- heavily doped InGaZnO4 (R3m) in which 1.4×10²¹ phosphorus atoms per cm³ replace 11.1% of the indium atoms, crystal with separate Ga and Zn layers, neutral dopants in a periodic supercell, undoped r2SCAN lattice parameters, C_s site symmetry, without SOC: HSE06 on r2SCAN geometries (remark: not checked against measurements; another form is close in energy, and other methods may prefer it) computed bandgap from the top of the filled bands to the bottom of the empty bands in the doped cell, on the sampled k-mesh 1.733 eV
- 2H-MoS2 (P63/mmc) substitutionally doped with iron to 7.7×10²⁰ cm⁻³ (4.17% of the molybdenum sites), 3D bulk layered phase, charge-neutral ordered dopants, undoped r2SCAN+rVV10 cell, mm2 dopant site, no spin-orbit: LAK on r2SCAN+rVV10 geometries (remark: not checked against measurements; another form is close in energy, and other methods may prefer it; other states lie between the host-like edges) computed bandgap from the top of the filled bands to the bottom of the empty bands in the doped cell, on the sampled k-mesh 0.317 eV